Simulation summary

formula; space group; system; theory; theoretical minimum direct band gap [eV]; experiment
SiSn; P-6m2; under biaxial strain of +0.75% in the (0001) plane; HSE06; 0.616; -
wurtzite cadmium monosulfide; -; -; r2SCANh; 2.291; band gap 2.42 eV (wurtzite, at Γ)